Crystal & Space group & Case & Method & Result & experiment \\
\hline
As4 Be1 Ge2 Zn1 & No. 121 & $\mathrm{Sm_{Zn}}$ center, in the growth that favours it most & r²SCAN with HSE06 band edges & formation energy with Fermi level in mid gap 2.98 eV & - \\
Cu2 In2 S6 Si1 & No. 9 & - & r2SCAN & energy above hull 47 meV/atom; cohesive energy 3.81 eV/atom; density 4.19 g/cm³ & Cu2 In2 S6 Si1 (monoclinic): density 4.2342 g/cm³ (X-ray density) \\